HfSTe, Lu substituting for Hf (12-fold site) in a sheet, 1 in 12 by GAM (remark: doubtful) => work function 5.10 eV
Sc₃GeS₂ (space group P3̄m1), (112̄0)-oriented surface, 3.7-Å-thick slab by DFT (LDA) => work function 3.79 eV
RhCu5 (space group Cmmm), (100) surface, 5.5 Å film by r²SCAN+SOC => work function 4.83 eV
scandium platinum copper germanide (Sc₃Pt₃CuGe₂) (space group P6̄2m), (101̄0)-oriented surface, 11.4-Å-thick slab by DFT-HSE06 => work function 3.99 eV
Ba-Ag-Sn compound BaAg₃Sn (space group I4mm), (100)-oriented surface, 9.9-Å-thick slab by DFT-r2SCAN => work function 3.48 eV
scandium zirconium nitride (Sc₂ZrN₃), (001) slab, approximately 10 Å thick, {110} in cubic notation, with indium replacing the outermost scandium by DFT (LDA) => work function 4.76 eV
RbAu3Si (space group R3m), (11-20) surface, 13.6 Å film by TASK => work function 2.93 eV
tantalum niobium silicide (TaNb₂Si₂) (space group P4/mbm), (100)-oriented surface, 6.7-Å-thick slab by DFT-HSE06 => work function 4.25 eV
copper ruthenium oxide (Cu₂Ru₃O₈) (space group C2/m), (100)-oriented surface, 14.1-Å-thick slab by r²SCAN+rVV10 => work function 5.46 eV
Pd-Ni compound PdNi₄ (space group C2/m), (100)-oriented surface, 3.6-Å-thick slab by rMS-RPBEl => work function 4.38 eV
Pt-Ag compound PtAg₂ (space group P3̄m1), (101̄1)-oriented surface, 11.4-Å-thick slab by DFT-r2SCAN => work function 4.56 eV
Mg-La-Ir compound Mg₄LaIr₂ (space group P4₂/mnm), (001)-oriented surface, 10.0-Å-thick slab by DFT-PBEsol => work function 3.67 eV